Computed values

r2SCAN gives an O atom (bonded to 1 In, 1 Ga and 2 Zn; to 1 In, 1 Ga and 1 Zn without the defect; 2.97 Å from the defect) at interstitial H (charge +1; as a hydroxyl; nearest metals Ga at 2.4 Å, In at 2.6 Å, Zn at 2.8 Å, Ga at 3.2 Å and Zn at 3.3 Å) in a-InGaZnO4 (low density, 4.75 g/cc) (remark: not checked against measurements; a learned potential made the glass; without the cell's charged background, about 0.2 eV higher per unit of positive charge; with the core hole its sign may differ) an initial-state O 1s binding-energy shift (relative to its element's mean in the defect-free film) of 0.47 eV and an initial-state O 1s binding-energy shift (relative to the same atom without the defect) of 0.32 eV.